formula & space group & case & functional & calculated band gap [eV] & experiment \\
\hline
Co$_{2}$ZrHf$_{5}$ & Cm, #8 & - & HSE12s & 0.0 & - \\
divanadium pentoxide & P2$_{1}$/c, #14 & sheet, 1 layer & HSE06+D3(BJ) & 4.0 & bulk V2O5 (Pmmn): band gap 2.3 eV \\
Ti2MnIn & P4/mmm & (110) surface, 6.4 Å film & WC & 0.0 & - \\
(100) ZnNiRhHf surface & I$\bar{4}$m2, #119 & 10.1 Å film & optB86b-vdW & 0.0 & - \\
GaInSeTe & P3m1, #156 & sheet, 1 layer & HSE06+D3 & 1.2 & - \\
In$_{8}$Pt$_{4}$SrBa$_{3}$ & Cm, #8 & - & r²SCAN & 0.0 & - \\
Zn$_{3}$AuIr$_{2}$ & P2/m, #10 & - & HISS & 0.0 & - \\
Nb$_{2}$HfSb & Cmcm, #63 & - & GGA-PBEsol & 0.0 & - \\